DFT results

According to LDA+SOC, 1T-PdTe2 (sheared by +3.38% between the [1-100] and [0001] axes) has a density of states within about 0.2 eV of the Fermi level of 0.489 states/eV per atom. At the LDA (VWN) level, CeCu2Ge2 (space group I4/mmm, no. 139) (remark: doubtful) shows a density of states within about 0.2 eV of the Fermi level of 1.200 states/eV per atom and a spin polarisation near the Fermi level of 65.78 %. According to DFT-PBE, Co5Pd3 (space group P-6m2) (-0.5% uniaxial strain along [0001]) has a density of states within about 0.2 eV of the Fermi level of 1.081 states/eV per atom, a spin polarisation near the Fermi level of -57.57 %, a largest spin moment on one atom of 1.855 μB, an energy relative to the unstrained cell of 0.269 meV/atom and a uniaxial stress, positive in tension of -1.317 GPa. According to rSCAN, Fe3TeO6 (space group R3, no. 146) has a density of states within about 0.2 eV of the Fermi level of 0.791 states/eV per atom, a spin polarisation near the Fermi level of -12.80 % and a largest spin moment on one atom of 3.924 μB. According to DFT (LDA), a sheet of NbSSe (uniaxially strained in-plane by +1.5%, normal to a shortest lattice vector) has a density of states within about 0.2 eV of the Fermi level of 0.893 states/eV per atom, an energy relative to the unstrained cell of 1.858 meV/atom and a uniaxial stress, positive in tension of 1.369 N/m. At the DFT-PBEsol level, MgBi2 (space group Cmcm) (remark: doubtful) shows a density of states within about 0.2 eV of the Fermi level of 0.524 states/eV per atom. At the DFT-PBEsol level, a sheet of TaMoO4 (-1.5% equibiaxial in-plane strain) shows a density of states within about 0.2 eV of the Fermi level of 0.323 states/eV per atom, an energy relative to the unstrained cell of 11.54 meV/atom and a mean in-plane stress, positive in tension of -5.110 N/m. According to DFT-r2SCAN, AuIn2Sn2 (space group Aea2) (+4.5% biaxial strain in the (001) plane, other dimensions held) (remark: doubtful) has a density of states within about 0.2 eV of the Fermi level of 0.457 states/eV per atom. According to DFT-PBEsol, hexagonal antiperovskite NaBa3N (ε_biax = -3% in the (10-10) plane) has a density of states within about 0.2 eV of the Fermi level of 0.730 states/eV per atom, an energy relative to the unstrained cell of 6.637 meV/atom and a mean in-plane stress, positive in tension of -0.857 GPa. According to DFT (LDA), SbVCl4I4 (space group Pmmm, no. 47) (sheared by +3% between the [100] and [001] axes) has a density of states within about 0.2 eV of the Fermi level of 0.448 states/eV per atom, a spin polarisation near the Fermi level of 45.62 %, a largest spin moment on one atom of 0.914 μB, an energy relative to the unstrained cell of 1.571 meV/atom and a shear stress of 0.591 GPa. At the DFT-r2SCAN level, CdIn2GeO6 (space group P-6m2, no. 187) shows a density of states within about 0.2 eV of the Fermi level of 0.075 states/eV per atom. At the DFT-PBEsol level, Fe3AlC (space group Pm-3m) (on the lattice of Ti3AlC) shows a density of states within about 0.2 eV of the Fermi level of 1.145 states/eV per atom, a spin polarisation near the Fermi level of -63.74 % and a largest spin moment on one atom of 2.182 μB. According to DFT (LDA), AgAl3 (space group P4/mmm) (-1% biaxial strain in the (001) plane) has a density of states within about 0.2 eV of the Fermi level of 0.356 states/eV per atom. According to rSCAN, a sheet of NbSnS4 has a density of states within about 0.2 eV of the Fermi level of 0.377 states/eV per atom. According to DFT-r2SCAN, rock-salt HfN (space group Fm-3m, no. 225) (20 GPa) has a density of states within about 0.2 eV of the Fermi level of 0.276 states/eV per atom and a mean Fermi velocity of 11.74 10⁵ m/s. At the optB86b-vdW level, InS (space group P6_3/mmc, no. 194) (initially NiAs-type) shows a density of states within about 0.2 eV of the Fermi level of 0.344 states/eV per atom, a mean Fermi velocity of 7.103 10⁵ m/s and an energy relative to the P63/mmc structure of 105.2 meV/atom.